DFT results

1. fluorinated α-Al2O3(0001), with 15.3 bridging F per nm², then modified (O replaced by 2 F: 0.7 per nm²), recoil ejection of F from the surface, outermost F atom with 1 F-Al bond to the surface, 8.38 eV recoil along the outward surface normal, 1.37 nm² cell, 0 K, single trajectory: r2SCAN molecular dynamics force on F at 6.11 fs (positive back toward the surface) 4.82 eV/Å, force on F at 13.46 fs (positive back toward the surface) 3.89 eV/Å, force on F at 21.12 fs (positive back toward the surface) 2.59 eV/Å, force on F at 32.84 fs (positive back toward the surface) 1.43 eV/Å, force on F at 47.78 fs (positive back toward the surface) 0.81 eV/Å, force on F at 65.56 fs (positive back toward the surface) 0.43 eV/Å